Pnnm CaBr2(110) on Pnma SnSe(100) by r2SCAN+rVV10 -> work of separation 0.188 J m⁻², shortest film–substrate distance 3.52 Å, potential step due to the interface dipole -0.128 eV
Xe(110)/AgGaTe2(110) interface by r2SCAN+rVV10 -> work of separation 0.180 J m⁻², shortest film–substrate distance 3.86 Å, potential step due to the interface dipole -0.216 eV
MgF2(110)/SnO2(100) interface by r2SCAN+rVV10 -> work of separation 0.767 J m⁻², shortest film–substrate distance 1.96 Å, potential step due to the interface dipole -0.0607 eV
TiN(100)/ZrGe2(010) interface by r2SCAN+rVV10 -> work of separation 1.71 J m⁻², shortest film–substrate distance 2.17 Å, work function difference (TiN minus ZrGe2) -0.893 eV
Pt(110)/Zr5Si3(10-10) interface by r2SCAN+rVV10 -> work of separation 5.83 J m⁻², shortest film–substrate distance 2.34 Å, work function difference (Pt minus Zr5Si3) 1.69 eV
NaCl(100)/Ca2GeO4(100) interface by r2SCAN+rVV10 -> work of separation 0.567 J m⁻², shortest film–substrate distance 2.36 Å, potential step due to the interface dipole 1.46 eV
Ca(100)/NiAl(110) interface by r2SCAN+rVV10 -> work of separation 1.82 J m⁻², shortest film–substrate distance 2.68 Å, work function difference (Ca minus NiAl) -2.01 eV
As2Se3(010)/Sr2SnS4(100) interface by r2SCAN+rVV10 -> work of separation 0.402 J m⁻², shortest film–substrate distance 3.07 Å, potential step due to the interface dipole 0.325 eV